Computed values

Calculations on BiIn2S4 in P4/nnc with DFT (r2SCAN) yield a theoretical density of 4.76 g/cm3, an E_hull (compound itself excluded from the hull) of 22 meV atom⁻¹ and a cohesive energy of 3.33 eV per atom.

Calculations on the (0 1 1) C₂MoU surface in Pnma, no. 62 with DFT (PBEsol) yield a surface energy γ of 2.97 J m-2.

With DFT (r2SCAN), we obtain for Ac₄GeTe₃ in Cmmm, no. 65 a theoretical density of 7.57 g/cm3, an E_hull (compound itself excluded from the hull) of 3 meV atom⁻¹, a cohesive energy of 4.75 eV per atom and a DOS(EF) of 0.41 per eV per atom.

With DFT (r2SCAN), we obtain for the (113) surface of CrFe4 in Fmmm a surface energy γ of 2.72 J m-2.

With DFT (r2SCAN), we obtain for AgCdGaTe3 in C2221 a V/N of 32.1 Å³ per atom.

Calculations on BaOSZn in P6₃mc, no. 186 with DFT (r2SCAN) yield a theoretical density of 4.85 g/cm3, an E_hull (compound itself excluded from the hull) of 66 meV atom⁻¹ and a cohesive energy of 4.31 eV per atom.

With DFT (r2SCAN), we obtain for the (1 1 0) In₂Li₂Se₆Si surface in Cc, no. 9 (remark: perhaps lowered by a distortion) a surface energy γ of 0.38 J m-2.

With r2SCANh, we obtain for CaCd₃Mg₈S₁₂ in P1, no. 1 a theoretical lowest direct bandgap of 3.81 eV, a theoretical band gap including spin-orbit coupling of 3.80 eV, a theoretical density of 2.77 g/cm3 and an E_hull (compound itself excluded from the hull) of 56 meV atom⁻¹.